- orthorhombic C$_{9}$H$_{7}$FN$_{2}$O (space group P2$_{1}$2$_{1}$2$_{1}$): r2SCAN+rVV10 shifted to the HSE06 gap optical absorption edge at 1 μm⁻¹ (direct transitions only) 4.41 eV, calculated blueshift of the absorption onset from the bandgap 0.26 eV, optical absorption edge at 10 μm⁻¹ (direct transitions only) 4.41 eV, optical absorption coefficient for vertical transitions at a wavelength of 589 nm 0.00 per μm, ideal solar conversion efficiency of a 0.5 micron thick PV cell without phonon-assisted absorption 0.0 %
- hexagonal LaCeBr$_{6}$ (space group P$\bar{6}$): r2SCAN+U shifted to the HSE06 gap optical absorption edge at 1 μm⁻¹ (direct transitions only) 4.97 eV, calculated blueshift of the absorption onset from the bandgap 0.65 eV, optical absorption edge at 10 μm⁻¹ (direct transitions only) 5.98 eV, optical absorption coefficient for vertical transitions at a wavelength of 589 nm 0.00 per μm, ideal solar conversion efficiency of a 0.5 micron thick PV cell without phonon-assisted absorption 0.0 %
- tetragonal Ba$_{4}$In$_{2}$Te$_{2}$S$_{5}$ (space group P4/mbm): r2SCAN+rVV10 shifted to the HSE06 gap optical absorption edge at 1 μm⁻¹ (direct transitions only) 3.28 eV, calculated blueshift of the absorption onset from the bandgap 0.38 eV, optical absorption edge at 10 μm⁻¹ (direct transitions only) 3.52 eV, optical absorption coefficient for vertical transitions at a wavelength of 589 nm 0.00 per μm, ideal solar conversion efficiency of a 0.5 micron thick PV cell without phonon-assisted absorption 2.4 %
- monoclinic Sr$_{3}$PbBr$_{6}$Cl$_{2}$ (space group C2/m): r2SCAN shifted to the HSE06 gap + spin-orbit coupling optical absorption edge at 1 μm⁻¹ (direct transitions only) 4.05 eV, calculated blueshift of the absorption onset from the bandgap 0.10 eV, optical absorption edge at 10 μm⁻¹ (direct transitions only) 4.13 eV, optical absorption coefficient for vertical transitions at a wavelength of 589 nm 0.00 per μm, ideal solar conversion efficiency of a 0.5 micron thick PV cell without phonon-assisted absorption 0.0 %
- BaPm2PtO5 (space group P4/mbm): r2SCAN shifted to the HSE06 gap (remark: 4f levels left out) optical absorption edge at 1 μm⁻¹ (direct transitions only) 3.98 eV, calculated blueshift of the absorption onset from the bandgap 0.15 eV, optical absorption edge at 10 μm⁻¹ (direct transitions only) 4.30 eV, optical absorption coefficient for vertical transitions at a wavelength of 589 nm 0.00 per μm, ideal solar conversion efficiency of a 0.5 micron thick PV cell without phonon-assisted absorption 0.0 %
- orthorhombic TlSrBr$_{2}$Cl (space group Cmcm): r2SCAN+rVV10 shifted to the HSE06 gap optical absorption edge at 1 μm⁻¹ (direct transitions only) 4.98 eV, calculated blueshift of the absorption onset from the bandgap 0.41 eV, optical absorption edge at 10 μm⁻¹ (direct transitions only) 5.44 eV, optical absorption coefficient for vertical transitions at a wavelength of 589 nm 0.00 per μm, ideal solar conversion efficiency of a 0.5 micron thick PV cell without phonon-assisted absorption 0.0 %
- tetragonal LiCrF$_{4}$ (space group I4$_{1}$md): r2SCAN+U shifted to the HSE06 gap optical absorption edge at 1 μm⁻¹ (direct transitions only) 5.45 eV, calculated blueshift of the absorption onset from the bandgap 0.21 eV, optical absorption edge at 10 μm⁻¹ (direct transitions only) 5.69 eV, optical absorption coefficient for vertical transitions at a wavelength of 589 nm 0.00 per μm, ideal solar conversion efficiency of a 0.5 micron thick PV cell without phonon-assisted absorption 0.0 %
- Sr4Cu2WMoO12 (space group P4/m): r2SCAN shifted to the HSE06 gap optical absorption edge at 1 μm⁻¹ (direct transitions only) 3.52 eV, calculated blueshift of the absorption onset from the bandgap 0.40 eV, optical absorption edge at 10 μm⁻¹ (direct transitions only) 3.92 eV, optical absorption coefficient for vertical transitions at a wavelength of 589 nm 0.00 per μm, ideal solar conversion efficiency of a 0.5 micron thick PV cell without phonon-assisted absorption 1.5 %